Computed values

crystal & case & theory & remark & result \\
\hline
near-interface C interstitial in nitrided SiO$_2$/4H-SiC on the polar faces & 0.6 Å into the amorphous SiO2 from interface 2, the C face, (000-1), of 4H-SiC against nitrided SiO2, bonded to 2 C at charge +2, bonded to 1 C + 3 Si at charge -2 & hybrid DFT (HSE06) & one site in one model; its depth differs with its charge & total spin magnetization in charge state -2 0.00 μ_B; nearest-neighbour distance of the C atom (C–C), q = -2 1.514 angstrom; q$_{IAO}$(C), charge state -2 -0.86 e \\
V_O near the interfaces of a HfO$_2$/SiO$_2$ bilayer on Si(110) & SiO$_2$ side of interface 1 between the upper Si(110) surface and amorphous SiO$_2$, depth 1.2 Å, site coordinated to 2 Si & hybrid DFT (HSE06) & one site in one model & total spin magnetization in charge state +1 1 μ_B; minimum silicon–silicon separation across the vacancy in the +1 charge state 4.26 angstrom; largest atomic Hirshfeld spin population, on Si, charge state +1 0.58 μ_B \\
a Si dangling bond (backed by three N) with As in place of the Si near the interface of Si3N4 on the polar faces of GaN & 1.0 Å into the amorphous Si3N4 from interface 2, the N face, (000-1), of GaN against Si3N4 & hybrid DFT (HSE06) & one site in one model & total spin magnetization in charge state +1 1 μ_B; nearest-neighbour distance of the As atom (As–N), q = +1 1.821 angstrom; q$_{IAO}$(As), charge state +1 1.03 e; largest atomic Hirshfeld spin population, on N, charge state +1 0.67 μ_B \\
interstitial H near the interface of Al2O3 on In0.5Ga0.5As(110) & 0.1 Å into the In0.5Ga0.5As from interface 2, the lower (110) face of In0.5Ga0.5As against Al2O3, bonded to 1 As at charge +1, bonded to 1 Ga at charge -1 & hybrid DFT (HSE06) & one site in one model & total spin magnetization in charge state 0 1 μ_B; nearest-neighbour distance of the H atom (H–Ga), q = 0 1.583 angstrom; q$_{IAO}$(H), charge state 0 -0.14 e; largest atomic Hirshfeld spin population, on As, charge state 0 0.65 μ_B \\
interstitial-type O defect near the boundary of non-crystalline HfO$_2$ on non-crystalline In$_2$O$_3$ & in amorphous HfO$_2$, 3.4 Å away from interface 2, relaxed coordination 3 × Hf + 1 × O in charge state 0 and 3 × Hf in charge state -2 & hybrid DFT (HSE06) & one site in one model & total spin magnetization in charge state -1 1 μ_B; nearest-neighbour distance of the O atom (O–Hf), q = -1 2.098 angstrom; q$_{IAO}$(O), charge state -1 -0.59 e; largest atomic Hirshfeld spin population, on O, charge state -1 0.55 μ_B \\
N on Si's site with added H near the interface of nitrided SiO2 on Si(001) & z = 2.6 Å into Si, with z = 0 at interface 1 & hybrid DFT (HSE06) & one site in one model; the passivant doesn't stay bonded at the defect & total spin magnetization in charge state +1 1 μ_B; largest atomic Hirshfeld spin population, on Si, charge state +1 0.49 μ_B \\